Simulation summary

Within rev-vdW-DF2, CH3N(CH)CH2 adsorbate on Ni2Al3(10-11), Al-terminated is found to have a d(C_ads–Al_surf), shortest of 1.96 angstrom, a d(N_ads–Al_surf), shortest of 2.08 angstrom and a max. C-N bond length (adsorbate) of 1.50 angstrom.